Calculated properties

Task: estimate the DFT (PBEsol) result for Ni hopping between interstitial positions in hafnium oxide (HfO$_{2}$) [Pca2$_{1}$, orthorhombic] (path: the lowest for long-range travel along one line, charge +2) (remark: the supercell may bias an open shell's anisotropy; not checked against measurements).
Answer: lowest principal value of the saddle's elastic dipole less the ground state's orientation average (positive if it expands the crystal) -7.1 eV, middle principal value of the saddle's elastic dipole less the ground state's orientation average (positive if it expands the crystal) 2.4 eV and highest principal value of the saddle's elastic dipole less the ground state's orientation average (positive if it expands the crystal) 13.8 eV

Q: What does DFT (PBEsol) give for Zr hopping between interstitial positions in 4H-silicon carbide [P6$_{3}$mc, hexagonal] (path: the lowest for long-range travel within one plane, charge +4) (remark: not checked against measurements)?
A: The lowest principal value of the saddle's elastic dipole less the ground state's orientation average (positive if it expands the crystal) is -11.6 eV, the middle principal value of the saddle's elastic dipole less the ground state's orientation average (positive if it expands the crystal) is -2.2 eV and the highest principal value of the saddle's elastic dipole less the ground state's orientation average (positive if it expands the crystal) is 10.7 eV.

Q: What does HSE06 hybrid DFT give for Au migration by the interstitial mechanism in wurtzite AlN [P63mc] (path: the lowest for long-range travel within one plane, charge +1) (remark: not checked against measurements)?
A: The lowest principal value of the saddle's elastic dipole less the ground state's orientation average (positive if it expands the crystal) is -0.7 eV, the middle principal value of the saddle's elastic dipole less the ground state's orientation average (positive if it expands the crystal) is 3.3 eV and the highest principal value of the saddle's elastic dipole less the ground state's orientation average (positive if it expands the crystal) is 5.7 eV.

Q: What does r2SCAN meta-GGA give for Mn hopping between interstitial positions in β-gallium oxide [C2/m, monoclinic] (path: the lowest for long-range travel along one line, charge +2) (remark: a rival form or path lies close; the supercell may bias an open shell's anisotropy; not checked against measurements)?
A: The lowest principal value of the saddle's elastic dipole less the ground state's orientation average (positive if it expands the crystal) is -17.5 eV, the middle principal value of the saddle's elastic dipole less the ground state's orientation average (positive if it expands the crystal) is -3.4 eV and the highest principal value of the saddle's elastic dipole less the ground state's orientation average (positive if it expands the crystal) is 5.9 eV.